Calculated properties

compound; system; method; remark; initial-state O 1s core-level binding energy shift relative to the O average in the defect-free film [eV]; O 1s binding energy shift in the initial-state approximation, relative to the same atom without the defect [eV]
amorphous InGaZnO4 cooled from the melt at 3 K/ps; "O atom (bonded to 2 In and 1 Ga; 3.69 Å from the defect) at interstitial H (charge +1; as a hydroxyl; nearest metals Zn at 2.4 Å, Zn at 2.4 Å, In at 2.6 Å, Zn at 2.7 Å and In at 2.9 Å)"; r2SCAN; "not checked against measurements; a learned potential made the glass; without the cell's charged background, about 0.2 eV higher per unit of positive charge; with the core hole its sign may differ"; -0.94; 0.15